At the r²SCAN+rVV10 level, MgZn3Te4 (space group P-4m2, No. 115) shows a density ρ of 5.17 g/cm³, a decomposition energy ΔEd (compound minus competing phases) of 9 meV/atom and an atomization energy per atom of 2.76 eV/atom. At the r2SCAN level, CaAlAcO4 (space group I4mm) shows a magnetic moment per atom of 0.00 Bohr magnetons per atom. According to r²SCAN+rVV10, Mn2PtTe3I2 (space group P-3m1, No. 164) (remark: the magnetic order is undecided) has a largest local moment of 4.55 μB, a saturation magnetization of 0.00 T and an E(lowest non-FM order) − E(FM) of -167 meV per magnetic atom. At the r²SCANh level, HfZr2O6 (space group Immm) shows a formation enthalpy of -3.73 eV/atom. At the r2SCAN level, MgZr5Cu2 (space group P4/mmm, No. 123) shows a density ρ of 6.31 g/cm³, a decomposition energy ΔEd (compound minus competing phases) of 70 meV/atom, an atomization energy per atom of 4.78 eV/atom and a density of states at the Fermi level of 0.74 per eV per atom. At the r2SCAN level, VNiAs (space group P-62m, No. 189) shows a mean atomic volume of 13.2 Å^3/atom. According to r2SCAN, Th2C (space group Pmmn, No. 59) has an elastic shear modulus of 47 GPa and a Young's modulus E of 116 GPa. At the PBEsol level, K3In7Cl10 (space group P1, No. 1) shows a calculated bandgap of 1.74 eV.